Formula; Theory; Remark; Result
film of tetragonal NbTe4(110) on tetragonal CsAgO(110); r²SCAN+rVV10 with HSE06 band edges; this method failed a lab check: a barrier's change between two metals on one substrate; "Schottky barrier to the conduction band 1.97 eV; Schottky barrier to the valence band 0.76 eV"
Cr/ZnO(0001) metal-semiconductor junction; r2SCAN; -; interfacial energy per unit area (γ_int) 0.03 J m-2
Fm-3m Cu(110) on I41/a NbO2(100); r²SCAN+rVV10; this method failed a lab check: work of separation; W_sep 1.12 J m-2
TaB/H-terminated diamond(100) metal-semiconductor junction; r2SCAN; -; interfacial energy per unit area (γ_int) 3.39 J m-2